{"compound": "Cs2Sb2SeTe3", "space_group": "P1", "method": "HSE06", "remark": "doubtful: it includes the strain energy of another functional's geometry", "formation energy [eV/atom]": -0.64}
{"compound": "TiCuGaAl", "space_group": "Pmmm", "method": "PBEsol", "formation energy [eV/atom]": -0.42}
{"compound": "Na2CaZnF6", "space_group": "Fm-3m", "method": "r²SCAN", "formation energy [eV/atom]": -3.09}
{"compound": "Ta4CN3", "space_group": "P2/m", "method": "PBEsol", "formation energy [eV/atom]": -1.11}